Computed values

According to hybrid DFT (HSE06), Al3 Ga2 P5 (Cm) has a volume of 20.4 Å^3/atom.